Computed values

formula, theory, result
film of Pnma Ca₂GeO₄(010) on I4̄2d CuAlS₂(101), r2SCAN+rVV10, separation work 1.73 J/m^2; shortest nearest-neighbor distance across the interface 1.75 angstrom; interfacial dipole -2.75 eV
TiCr₂/InGaP₂(001) metal-semiconductor junction, r2SCAN, interfacial energy σ -0.20 J/m^2